Simulation summary

## α-phase Al$_{2}$O$_{3}$(0001) surface after hydroxylation, with an areal density of bridging OH of 15.3 nm⁻², reaction O-H* + SiMe3Cl → O-SiMe3* + HCl (first ligand exchange), 1.37 nm² cell
r2SCAN+rVV10 results
remark: not checked against measurements
adsorption energy of the reactant before it reacts (negative values mean binding): -0.52 eV
reaction energy ΔE, separated reactants → separated products: 0.29 eV
reaction energy at the most stable site found, from separated reactants to separated products: 0.13 eV

## clean Ge(100)-p(2×2) with buckled dimers, etch step CCl4(g) → CCl3 (on 1 Ge) + Cl (on 1 Ge) (CCl4 breaking its C-Cl bond), 1.28 nm² cell
r2SCAN+rVV10 results
remark: not checked against measurements
ΔE$_{ads}$ before reaction (negative if bound): -0.46 eV
reaction energy relative to the separated reactants: -2.91 eV

## clean (010)-oriented β-Ga$_{2}$O$_{3}$ slab, ligand transfer O* + SOCl2 → O-SOCl* + Cl*, which hands Cl to a top Ga atom (originally bonded to 3 O), 1.37 nm² cell
r2SCAN+rVV10 results
remark: not checked against measurements; the surface is metastable, as it has a lower form
ΔE$_{ads}$ before reaction (negative if bound): -1.35 eV
reaction energy relative to the separated reactants: -3.16 eV
reaction energy relative to the separated reactants, at the most favorable site found: -3.63 eV

## α-cristobalite SiO$_{2}$(101) at a surface fluorine density of 4.9 nm⁻², ligand transfer F* + Zn(CH3)2 → CH3* + ZnF(CH3), which hands CH3 to a top Si atom (originally bonded to 3 O and 1 F), 1.63 nm² cell
ωB97M-V//r2SCAN+rVV10 with a CCSD(T) cluster correction results
remark: not checked against measurements
ΔE$_{ads}$ before reaction (negative if bound): -0.36 eV
overall reaction energy, separated reactants to separated products: 0.33 eV
ΔE$_{rxn}$ (separated reactants → adsorbed products, before desorption): -0.16 eV
product desorption energy: 0.49 eV

## Si(001)-(2×1):H with a single C atom directly beneath the reaction site, reaction GeH4(g) + H* → GeH3* + H2(g) (exchange with a surface group; the molecule's Ge atom gives one of its own H atoms to the leaving group, and takes the surface's) at a surface Si atom, 2.36 nm² cell
rev-vdW-DF2//r2SCAN+rVV10 results
remark: not checked against measurements
adsorption energy of the reactant before it reacts (negative values mean binding): -0.20 eV
reaction energy ΔE, separated reactants → separated products: -0.29 eV
ΔE$_{rxn}$ from the separated reactants to the adsorbed products, prior to desorption: -0.34 eV
desorption energy of the gaseous product: 0.04 eV

## clean Si(001)-(2×1) under +1.5% biaxial strain, reaction SiH4(g) → SiH3* + H* (dissociative adsorption) at the two atoms of one dimer (bare Si and bare Si), 2.44 nm² cell
RPBE//r2SCAN+rVV10 results
remark: not checked against measurements
adsorption energy of the reactant before it reacts (negative values mean binding): 0.00 eV
reaction energy from separated reactants to product: -1.70 eV

## (0001) face of beta-Si$_{3}$N$_{4}$ carrying 6.0 NH$_{2}$ and 6.0 NH groups per square nanometer, etch step (*N)2(*NH)SiBr + HF(g) → (*N)2SiBrF···*NH2 (HF adding across the Si-N back bond (to *NH)), 1.50 nm² cell
r2SCAN+rVV10 results
remark: not checked against measurements
ΔE$_{ads}$ prior to reaction (< 0 when bound): -0.74 eV

## H-passivated GaN(000$\bar{1}$), reaction SiH4(g) + H* → SiH3* + H2(g) (exchange with a surface group; the molecule's H atom bonds to the surface group's H atom, and the rest of the molecule stays on the surface) at a surface N atom, H on three top atoms in four, 1.05 nm² cell
RPBE//r2SCAN+rVV10 results
remark: not checked against measurements
adsorption energy of the reactant before it reacts (negative values mean binding): 0.23 eV
reaction energy ΔE, separated reactants → separated products: 0.21 eV
ΔE$_{rxn}$ from the separated reactants to the adsorbed products, prior to desorption: 0.22 eV
desorption energy of the gaseous product: -0.01 eV